{"formula": "YGaAl2", "sg": "P4/mmm", "case": "neutral Ga vacancy, 32-atom cell, from the pure elements", "xc": "HSE06", "remark": "doubtful: it includes the strain energy of another functional's geometry", "E_f [eV]": 1.59}
{"formula": "Hf2Co2Zn", "sg": "Immm, orthorhombic", "case": "(010)-oriented surface, 10.3 Å film", "xc": "HSE06", "calculated band gap [eV]": 0.00}
{"formula": "ordered In0.8Ga0.2P0.6As0.4", "sg": "Imm2, orthorhombic", "xc": "PBEsol", "remark": "doubtful: the gap is so narrow that the bands may be crossed or inverted", "calculated minimum direct energy gap [eV]": 0.147}
{"formula": "PdNiCuIn2", "sg": "P3m1, trigonal", "xc": "r2SCAN", "DOS near EF (about ±0.4 eV) [states/eV per atom]": 0.461}
{"formula": "InGa3Al2P6", "sg": "C2, monoclinic", "case": "(100)-oriented surface, 17.6 Å film", "xc": "N12-SX", "EA [eV]": 3.94}
{"formula": "full-Heusler Co2MnGa", "case": "cadmium incorporated on the manganese sublattice (CdMn), 1 in 8", "xc": "r2SCAN", "DOS near EF (about ±0.4 eV) [states/eV per atom]": 0.797, "degree of spin polarisation around EF [%]": -8.30, "highest spin moment of any atom [μB]": 3.138}
{"formula": "ordered Hf0.5Ti0.5S2", "sg": "C2/m, monoclinic", "case": "2D sheet, 1 layer", "xc": "HISS", "calculated minimum direct energy gap [eV]": 1.659}
{"formula": "V5BGe3", "sg": "P63/mcm, hexagonal", "case": "aluminum incorporated on the boron sublattice (Al_B), 1 in 4", "xc": "MACE-MPA-0 (machine-learned potential)", "substitution energy [eV]": 1.91}
{"formula": "Ti5V3Al2N6", "sg": "P3m1", "case": "Bi substituting for Ti (site 2 of 5), 20% Bi", "xc": "HSE06", "DOS near EF (about ±0.4 eV) [states/eV per atom]": 0.257}
{"formula": "ZrNbTa2Si2", "sg": "P4mm", "xc": "AM05", "calculated band gap [eV]": 0.00}
{"formula": "BaNbRhO6", "sg": "P312, trigonal", "case": "(11-20)-oriented surface, 5.3 Å film", "xc": "HSE06", "calculated minimum direct energy gap [eV]": 2.195, "highest spin moment of any atom [μB]": 0.000}
{"formula": "Ca8As5Se", "sg": "I-4", "case": "neutral As interstitial, 28-atom cell, from the pure elements", "xc": "PET-OMAD-S (machine-learned potential)", "E_f [eV]": 1.18}
{"formula": "AlSnO3", "sg": "P-31m, trigonal", "case": "(10-11)-oriented surface, 10.8 Å film", "xc": "mBEEF", "EA [eV]": 5.44}
{"formula": "Pt3Se4Te2", "case": "V substituting for Pt (next to 3 Se and 3 Te) in a sheet, 1 in 9", "xc": "MS2", "remark": "doubtful", "ionization energy [eV]": 5.02}
{"formula": "Cs2NaScH6", "case": "film with its surfaces parallel to the (110) planes, about 9 Å thick", "xc": "optB88-vdW", "calculated band gap [eV]": 2.64}
{"formula": "ordered InCl0.25I0.75", "sg": "Cmmm, orthorhombic", "case": "cadmium incorporated on the indium sublattice (CdIn) (next to 1 Cl and 5 I), 1 in 16", "xc": "PBEsol", "remark": "doubtful", "M_tot per cell [μB]": 0.333, "highest spin moment of any atom [μB]": 0.107}